Calculated properties

reactant complex of the gas-phase abstraction Rh(EtCp)(CO)2 + NH2 → Rh(cyclo[C(CH2CH2)CHCHCHCH])(CO)2 + NH3, spin doublet / ωB97X-D3(BJ) / S − S(separated reactants) at 298 K and 1 bar -127.1 J/(mol K) / Rh–N distance for the extra bond between the two reactants 2.93 angstrom / Rh–N Mayer BO (additional inter-reactant bond) 0.16 / Hirshfeld charge of the first reactant fragment 0.09 e / integrated spin density on the atoms of reactant 1 0.16
pre-reaction complex of the gas-phase protolysis Sn(CH3)F3 + HF → SnF4 + CH4, total electron spin 0 / ωB97X-D3(BJ) / S − S(separated reactants) at 298 K and 1 bar -112.2 J/(mol K) / Hirshfeld charge of the first reactant fragment -0.01 e
the reactant complex of the gas-phase abstraction RhH(PF3)4 + OH → Rh(PF3)4 + H2O, doublet / ωB97X-D3(BJ) / S − S(separated reactants) at 298 K and 1 bar -92.9 J/(mol K) / Hirshfeld charge of the first reactant fragment 0.00 e / integrated spin density on the atoms of reactant 1 0.01
product complex of the gas-phase ligand exchange Zr(N(CH3)2)4 + AlCl3 → Zr(N(CH3)2)3Cl + Al(N(CH3)2)Cl2, total electron spin 0 / ωB97X-D3(BJ) / S − S(separated reactants) at 298 K and 1 bar -225.8 J/(mol K) / N–Al distance for the extra bond between the two reactants 1.89 angstrom / N–Al Mayer BO (additional inter-reactant bond) 0.71 / Hirshfeld charge of the first reactant fragment 0.33 e
pre-reaction complex for the gas-phase abstraction reaction Ga(C2H5)3 + CF3 → Ga(C2H4)(C2H5)2 + CHF3, spin doublet / ωB97X-D3(BJ) / S − S(separated reactants) at 298 K and 1 bar -145.7 J/(mol K) / Ga–C distance for the extra bond between the two reactants 2.66 angstrom / Ga–C Mayer BO (additional inter-reactant bond) 0.14 / Hirshfeld charge of the first reactant fragment -0.14 e / integrated spin density on the atoms of reactant 1 0.13
reactant complex of the gas-phase protolysis Pt(MeCp)(CH3)2F + HF → Pt(MeCp)(CH3)F2 + CH4, total electron spin 0 / ωB97X-D3(BJ) / S − S(separated reactants) at 298 K and 1 bar -132.5 J/(mol K) / F–H distance for the extra bond between the two reactants 1.47 angstrom / F–H Mayer BO (additional inter-reactant bond) 0.17 / Hirshfeld charge of the first reactant fragment 0.17 e
pre-reaction complex of the gas-phase insertion RhH(CO)4 + SiHCl → Rh(SiH2Cl)(CO)4, total electron spin 0 / ωB97X-D3(BJ) / S − S(separated reactants) at 298 K and 1 bar -156.2 J/(mol K) / Hirshfeld charge of the first reactant fragment 0.36 e
reactant complex of the gas-phase insertion Si(CH3)3(N(CH3)2) + GeH2 → CH3GeH2Si(CH3)2N(CH3)CH3, total electron spin 0 / ωB97X-D3(BJ) / S − S(separated reactants) at 298 K and 1 bar -178.0 J/(mol K) / N–Ge distance for the extra bond between the two reactants 2.15 angstrom / N–Ge Mayer BO (additional inter-reactant bond) 0.49 / Hirshfeld charge of the first reactant fragment 0.27 e
the reactant complex of the gas-phase ligand exchange Pt(CH2CHCH2)2 + BH3 → PtH(CH2CHCH2) + BH2CH2CHCH2, singlet / ωB97X-D3(BJ) / S − S(separated reactants) at 298 K and 1 bar -138.6 J/(mol K) / Pt–B distance for the extra bond between the two reactants 2.42 angstrom / Pt–B Mayer BO (additional inter-reactant bond) 0.37 / Hirshfeld charge of the first reactant fragment 0.31 e
pre-reaction complex of the gas-phase protolysis Hf(OH)Cl3 + H2O → Hf(OH)2Cl2 + HCl, total electron spin 0 / ωB97X-D3(BJ) / S − S(separated reactants) at 298 K and 1 bar -134.3 J/(mol K) / Hirshfeld charge of the first reactant fragment -0.20 e
reactant complex of the gas-phase abstraction Cu(Me-amd) + CH3 → Cu(CH3NC(CH3)NCH2) + CH4, doublet; Me-amd: N,N'-dimethylacetamidinate / ωB97X-D3(BJ) / S − S(separated reactants) at 298 K and 1 bar -133.0 J/(mol K) / Cu–C distance for the extra bond between the two reactants 1.92 angstrom / Cu–C Mayer BO (additional inter-reactant bond) 1.02 / Hirshfeld charge of the first reactant fragment 0.28 e / integrated spin density on the atoms of reactant 1 0.84
product complex of the gas-phase silylation Cu(iPr-amd) + SiH2Cl2 → Cu(SiHCl2) + HiPr-amd, singlet; HiPr-amd: N,N'-diisopropylacetamidine, iPr-amd: N,N'-diisopropylacetamidinate / ωB97X-D3(BJ) / S − S(separated reactants) at 298 K and 1 bar -170.6 J/(mol K) / Hirshfeld charge of the first reactant fragment 0.31 e